Task: estimate the DFT-r2SCAN result for a Co interstitial defect (Co_i) in monoclinic hafnium oxide (P21/c, monoclinic) (charge -1).
Answer: Bader charge of O (one atom 1.9 Å from the defect's centre, the lower in value of 2 sorts there) -1.33 e, Bader charge of O (one atom 1.9 Å from the defect's centre, the higher in value of 2 sorts there) -1.25 e, Bader charge of O (one atom 2.0 Å from the defect's centre) -1.29 e, Bader charge of O (one atom 2.3 Å from the defect's centre) -1.35 e, Bader charge of Hf (mean over 2 atoms 2.6 Å from the defect's centre, the lower in value of 2 sorts there) 2.50 e and Bader charge of Hf (one atom 2.6 Å from the defect's centre, the higher in value of 2 sorts there) 2.55 e

Task: estimate the DFT-r2SCAN result for Ca on Zr's site next to Si on Zr's site in monoclinic ZrO2 (P21/c) (charge -2, atom: O with 1 Si at 1.62 Å, 1 Zr at 2.02 Å and 1 Ca at 2.32 Å, 1.6 Å from the defect).
Answer: Bader charge of O (ground state) -1.49 e and change in the Bader charge of O (from the perfect crystal) -0.19 e

Task: estimate the DFT-r2SCAN result for Hf on Ga's site next to N on O's site in beta-Ga2O3 (C2/m) (charge 0, on the O site with 4 Ga at 1.87 to 2.07 Å and the Ga site with 6 O at 1.94 to 2.07 Å).
Answer: Bader charge of O (mean over 2 atoms 2.2 Å from the defect's centre) -1.33 e, Bader charge of Ga (one atom 2.3 Å from the defect's centre) 1.95 e, Bader charge of O (one atom 2.4 Å from the defect's centre) -1.31 e, Bader charge of Ga (one atom 2.4 Å from the defect's centre) 1.93 e, Bader charge of O (one atom 2.5 Å from the defect's centre) -1.33 e and Bader charge of Ga (one atom 2.6 Å from the defect's centre) 1.84 e